Simulation summary

GaSeI (space group I41/a) | r2SCAN | magnetic moment per atom: 0.00 μ_B/atom